Simulation summary

Q: What does HSE06-D3(BJ)//r²SCAN+rVV10 give for the reaction O-WF5* + MeOH → O-WF4(OMe)* + HF (co-reactant's ligand exchange; following O-H* + WF6 → O-WF5* + HF; the grafted W is bonded to one O of the surface) on α-cristobalite SiO2(101) surface with 4.9 single silanol groups/nm² (1.63 nm² surface cell) (remark: r2SCAN+rVV10 missed its lab check on barriers)?
A: The activation barrier (from the adsorbed state) is 1.12 eV, the transition-state energy (relative to the separated reactants) is 0.29 eV and the reverse barrier (from the adsorbed products) is 0.95 eV.

Q: What does r²SCAN with semicore states give for an In atom (bonded to 6 O at 2.12 to 2.25 Å) in amorphous In-Ga oxide (In:Ga = 1:2) (defect-free, quenched sample 4) (remark: such values missed their lab check, which had only other elements; a learned potential made the glass)?
A: The quadrupole coupling C_Q of ¹¹⁵In is 124 MHz.